Simulation summary

formula	symmetry	functional	result
triclinic Zn3Al2SeS5	P1	DFT-HSE06	net magnetic moment μ 0.00 μB per atom
cubic Zr4Ag2O	Fd-3m	DFT-r2SCAN	elastic shear modulus 55 GPa; Young's modulus E 147 GPa